We ran ωB97X-D3(BJ) on the gas-phase ligand exchange MoO2F2 + Al(N(CH3)2)3 → MoO2(N(CH3)2)F + Al(N(CH3)2)2F and found that its r_Mo–N (new bond in product 1) is 1.90 angstrom, its Mo-N Mayer BO (bond formed, product 1) is 1.02, its Hirshfeld partial charge on the Mo atom of the first product is 0.97 e, its interatomic distance R(Al-F) of the newly created bond in the second product is 1.66 angstrom, its Mayer bond index for the Al-F bond formed in the second product is 1.05 and its Hirshfeld charge on Al in the second product is 0.64 e.